With r²SCAN, we obtain for CuPd15Mg4 (P4/mmm) a color coordinate L* of 82, an a* of 2, a CIELAB b* of -1 and a chroma C* of 2.

Calculations on C20H24CdCl2N4O10 (P-1) with r²SCAN+rVV10 yield an E_f of -0.17 eV per atom.

Calculations on Mo2InBi3O12 (C2/c) with r²SCAN yield a ratio of bulk modulus to shear modulus of 1.84, a speed of sound (longitudinal) of 3.97 km s⁻¹, a vt of 2.23 km s⁻¹, a Debye sound velocity vD of 2.48 km s⁻¹, a Debye temperature of 304 K and a minimum lattice thermal conductivity of 0.80 W/(m·K).

Calculations on Zn4Pt4Pd5 (I4/m) with r²SCAN yield a bulk modulus of 189 GPa.

Calculations on YTlLi2Br6 (R3) with r²SCAN+rVV10 shifted to the HSE06 gap yield a direct optical absorption onset E_onset at 1 μm⁻¹ of 4.72 eV, a calculated E_onset − Eg of 0.07 eV, a direct optical absorption onset E_onset at 10 μm⁻¹ of 4.75 eV, a 589 nm absorption coefficient due to k-conserving transitions of 0.00 per μm and a theoretical maximum power conversion efficiency of a 0.5 μm thick solar cell from direct absorption of 0.0 %.

Calculations on Au2PtPdBa6 (R3) with r²SCAN yield a mean Bader basin volume V_Bader of Ba of 37.9 Å^3, a mean Bader basin volume V_Bader of Pd of 45.9 Å^3, a mean Bader basin volume V_Bader of Pt of 46.2 Å^3 and a mean Bader basin volume V_Bader of Au of 49.1 Å^3.

Calculations on Ru2NiNb3 (Cmmm) with r²SCAN yield a Nb 4d contribution to N(EF) in states per eV per Nb atom of 0.55, a Ni 3d contribution to N(EF) in states per eV per Ni atom of 0.34 and a Ru 4d contribution to N(EF) in states per eV per Ru atom of 0.35.

With r²SCAN+U, we obtain for MnAl2O4 (Imma) an elastic stiffness constant C11 of 333 GPa, an elastic stiffness constant C12 of 94.0 GPa, an elastic stiffness constant C13 of 153 GPa, an elastic stiffness constant C22 of 370 GPa, an elastic stiffness constant C23 of 158 GPa and an elastic stiffness constant C33 of 350 GPa.

With r²SCAN, we obtain for RhTaP (P-62m) a reflectivity (450 nm) of 45 %, a reflectivity (550 nm) of 53 %, a reflectivity (633 nm) of 50 % and a reflectivity (650 nm) of 50 %.

With r²SCAN+rVV10, we obtain for GeSb2Se4 (R3m) an electron DOS effective mass of 0.89 m0, an effective DOS Nc (T = 300 K) of 2.1e+19 cm⁻³, an energy separation to the next conduction band of 0.38 eV, an effective hole mass of 0.27 m0, a valence band DOS mass of 1.4 m0 and a 300 K effective density of valence-band states NV of 4.3e+19 cm⁻³.

Calculations on CdO (cadmium oxide) (P3m1) with HSE06 yield a calculated bandgap energy of 1.05 eV. In experiments on CdO (phase not stated), the band gap is 0.84 eV (indirect).

Calculations on Ru5WTi6 (Immm) with r²SCAN yield a Ti 3d electron count per atom (filled states) of 2.8, a centre of gravity of the occupied Ti 3d states with respect to the Fermi energy of -2.14 eV, a W 5d electron count per atom (filled states) of 5.2, a centre of gravity of the occupied W 5d states with respect to the Fermi energy of -1.73 eV, a Ru 4d electron count per atom (filled states) of 7.4 and a centre of gravity of the occupied Ru 4d states with respect to the Fermi energy of -2.60 eV.